Calculated properties

rock salt titanium nitride, (001) facet, 14.9 Å thick by PBE -> specific surface energy 1.28 J/m²
K2PtC2 (P-3m1), (11-20) surface, 7.6 Å film by vdW-DF-C09 (remark: doubtful: it includes the strain energy of another functional's geometry) -> specific surface energy 0.56 J/m²
PdAg3 (#139), (100) facet, 4.1 Å thick by EAM (force field) -> specific surface energy 1.12 J/m²
In5P2As2Sb (#119), (100) facet, 6.5 Å thick by PBEsol -> specific surface energy 0.59 J/m²
ScAgS2 (R3m), (11-20) surface, 7.4 Å film by PBE (remark: doubtful: it includes the strain energy of another functional's geometry) -> specific surface energy 0.46 J/m²
Ti2NiSn (#40), (100) facet, 6.8 Å thick by r2SCAN -> specific surface energy 1.35 J/m²
rock salt niobium carbide (#225), (110) facet, 7.9 Å thick by PBEsol -> specific surface energy 3.44 J/m²; vs expt.: NbC (Fm-3m): mean surface energy 2.35 J/m²
B2AsSb (#160), (11-20) facet, 3.5 Å thick by rSCAN (remark: doubtful: it includes the strain energy of another functional's geometry) -> specific surface energy 0.93 J/m²